Calculated properties

Calculations on BiCdS2Cl (space group Pnma) with r2SCAN+rVV10, without spin-orbit coupling, over all directions yield a mean electron effective mass of 0.43 m_e.
Calculations on RaSrTi2O6 (space group P4/mmm) with HSE06 with spin-orbit coupling where it matters, over all directions yield a mean electron effective mass of 0.73 m_e.
With HSE06 with spin-orbit coupling where it matters, over all directions, we obtain for NaTa3O8 (space group Ibam) (carriers: electrons) a mean electron effective mass of 1.17 m_e.
Calculations on InP3O9 (space group Cc) with HSE06 with spin-orbit coupling where it matters, over all directions yield a mean electron effective mass of 0.60 m_e.
Calculations on AgW2SbO8 (space group C2/m) with r2SCAN+rVV10 yield a mean electron effective mass of 7.48 m_e.
With r2SCAN+rVV10, we obtain for SrSbO2Cl (space group Cmcm) a mean electron effective mass of 0.80 m_e.
Calculations on La2Sn2O7 pyrochlore with HSE06 with spin-orbit coupling where it matters, over all directions yield a mean electron effective mass of 0.36 m_e.
Calculations on Sr3Al2O6 (space group I4/mmm) with r2SCAN+rVV10 yield a mean electron effective mass of 0.72 m_e.